According to r²SCAN+D3(BJ), Al4SeS5 [Cm] has a K0 of 44 GPa.